| formula | system | method | remark | ΔG of adsorption at 200 °C and a pressure of 10 Pa, harmonic adsorbate model [eV] | ΔG of adsorption at 300 °C and a pressure of 10 Pa, harmonic adsorbate model [eV] | ΔG of adsorption at 400 °C and a pressure of 10 Pa, harmonic adsorbate model [eV] |
|---|---|---|---|---|---|---|
| SiH<sub>2</sub>Cl<sub>2</sub> on the (211) surface of rhodium | - | optB88-vdW//rev-vdW-DF2 | the same calculation in rev-vdW-DF2 missed its lab check on binding energies | 0.28 | 0.52 | 0.76 |
| IrCp(CO)2 adsorbed on Al/Ir-terminated IrAl(110) | - | r2SCAN+rVV10//rev-vdW-DF2 | the same calculation in rev-vdW-DF2 missed its lab check on binding energies | -1.82 | -1.51 | -1.22 |
| 1,3-cyclohexadiene adsorbed on Ru(10-11) | chd: 1,3-cyclohexadiene | r2SCAN+rVV10//rev-vdW-DF2 | the same calculation in rev-vdW-DF2 missed its lab check on binding energies; some starts fell apart, so it may be short-lived | -1.84 | -1.55 | -1.26 |
| adsorbed C<sub>6</sub>H<sub>6</sub> on Si-terminated tetragonal WSi<sub>2</sub>(112) | - | rev-vdW-DF2 | this method missed its lab check on binding energies | 0.29 | 0.56 | 0.82 |
| CH<sub>3</sub>I on Si/Ti-terminated Ti<sub>5</sub>Si<sub>3</sub>(0001) | - | r2SCAN+rVV10//rev-vdW-DF2 | the same calculation in rev-vdW-DF2 missed its lab check on binding energies; run without spin, with rev-vdW-DF2's change with spin added; the program warned about an electronic state; some starts fell apart, so it may be short-lived | -0.19 | 0.02 | 0.24 |
| Cu(111) with adsorbed cyclo-CH<sub>2</sub>CH<sub>2</sub>CH<sub>2</sub>CH<sub>2</sub>CH<sub>2</sub> | - | rev-vdW-DF2 | this method missed its lab check on binding energies | 0.67 | 0.90 | 1.12 |
| HCl adsorbed on the NiSi (010) facet terminated by nickel and silicon (b axis shortest, c axis longest) | - | rev-vdW-DF2 | this method missed its lab check on binding energies | 0.71 | 0.90 | 1.09 |
| SiH3Br adsorbed on Si-terminated ZrSi2(021) (axes c < a < b) | - | rev-vdW-DF2 | this method missed its lab check on binding energies | 0.66 | 0.90 | 1.13 |
| CH3CH2I adsorbed on Mo(110) | - | RPBE//rev-vdW-DF2 | the same calculation in rev-vdW-DF2 missed its lab check on binding energies | 0.64 | 0.89 | 1.12 |
| AlCpCl2 adsorbed on Al-terminated θ-CuAl2(001) | - | r2SCAN+rVV10//rev-vdW-DF2 | the same calculation in rev-vdW-DF2 missed its lab check on binding energies | -0.33 | -0.08 | 0.17 |
| CH<sub>3</sub>CHCHC(CH<sub>3</sub>)O on Co/Si-terminated CoSi<sub>2</sub>(110) | - | r2SCAN+rVV10//rev-vdW-DF2 | the same calculation in rev-vdW-DF2 missed its lab check on binding energies | -0.89 | -0.58 | -0.27 |
| Ru(acac)3 adsorbed on Al-terminated RuAl(100) | acac: acetylacetonate | rev-vdW-DF2 | this method missed its lab check on binding energies | -1.77 | -1.40 | -1.04 |